Calculated properties

fluorinated anatase TiO2(101), with 5.2 terminal F and 5.2 bridging F per nm², surface Ti atom (bonded to 2 F and 4 O; 1.7 Å below the surface's top heavy atom; one of 6 alike); r²SCAN+rVV10; minimum bond distance r_min(Ti–F): 1.74 Å; maximum Ti–F bond length: 1.99 Å; minimum bond distance r_min(Ti–O): 1.93 Å; maximum Ti–O bond length: 2.07 Å